| Compound | Case | Functional | Remark | Result |
|---|---|---|---|---|
| clean GaP(110) | reaction AsH3(g) → AsH2* + H* (dissociative adsorption; AsH2 goes to the Ga atom and H to the P atom) at two bonded surface atoms (bare Ga and bare P), 1.25 nm² cell | r2SCAN+rVV10 | - | final-state As–Ga bond length (new bond) 2.43 angstrom; final-state H–P bond length (new bond) 1.42 angstrom |
| clean Al0.5Ga0.5As (110) | reaction AsH3(g) → AsH2* + H* (dissociative adsorption; AsH2 goes to the Ga atom and H to the As atom) at two bonded surface atoms (bare Ga and bare As), 1.36 nm² supercell | r2SCAN+rVV10 | one random arrangement of the alloy | bond distance of the new As-Ga bond in the product state 2.43 angstrom; bond distance of the new H-As bond in the product state 1.51 angstrom |